First-principles data

Task: estimate the DD-PBE0 on HSE06 geometries result for interstitial B in diamond cubic Si (Fd-3m) (charge 0, spin 1/2, about Cs symmetry, nucleus: Si with 4 Si at 2.35 to 2.36 Å, 5.61 Å from the atom with the most spin, mean of 2 alike) (remark: this charge is never the stable one).
Answer: Voronoi spin population of the atom 0.021 electrons

Task: estimate the PBEsol on HSE06 geometries result for a Cr-on-Hf substitution (Cr_Hf) in monoclinic hafnium oxide (P21/c) (charge +1, spin 1/2, about C1 symmetry, nucleus: Hf with 7 O at 2.05 to 2.28 Å, 3.32 Å from the atom with the most spin).
Answer: Voronoi spin population of the atom 0.004 electrons

Task: estimate the DD-PBE0 on HSE06 geometries result for Cu at an interstitial site (Cu_i) in quartz (silica) (P3221) (charge 0, spin 1/2, about C2 symmetry, nucleus: Si with 4 O at 1.64 to 1.71 Å and 1 Cu at 2.33 Å, 2.33 Å from the atom with the most spin) (remark: this charge is never the stable one).
Answer: Voronoi spin population of the atom 0.210 electrons

Q: What does HSE06 give for O on C's site next to a vacancy of Si in 4H-SiC (P63mc) (4H polytype, charge -1, spin 1/2, on the hexagonal site of C and the quasi-cubic site of Si, about C1 symmetry, nucleus: Si with 4 C at 1.83 to 1.90 Å, 1.83 Å from the atom with the most spin)?
A: The Voronoi spin population of the atom is 0.009 electrons, the integrated s spin density inside the atomic PAW sphere is -0.004 electrons, the integrated p spin density inside the atomic PAW sphere is -0.008 electrons and the d-projected spin magnetization within the atom's PAW sphere is 0.011 electrons.

Q: What does r2SCAN on HSE06 geometries give for C on Si's site next to a vacancy of Si in β-Si3N4 (P63/m) (charge 0, spin 1, about C1 symmetry, nucleus: Si with 4 N at 1.70 to 1.80 Å, 1.7 Å from the atom with the most spin) (remark: the ground state is unsure)?
A: The Voronoi spin population of the atom is 0.000 electrons.